r²SCAN predicts that Mn4SbTe3 in P63/mmc has a formation energy of -0.4 eV/atom.